Within rev-vdW-DF2, the band of the rock of CH2 bonded to C and N (mixed with the rock of CH3 bonded to C; the higher in wavenumber of 2 such; one mode per cell) at the reacting site after the step O-SiMe3* + SiH2(NEt2)2 → O-SiH2(NEt2)* + SiMe3(NEt2) (earlier: SiMe3(NMe2) binds at O-H and loses NMe2 as HNMe2) on (101)-oriented alpha-cristobalite SiO2 with 4.9 Q3 Si-OH surface sites per nm² (1.6 nm² cell) (remark: not checked against measurements; the product may have lower forms) is found to have an infrared intensity (per cell, field normal to the surface) of 5.5 km/mol.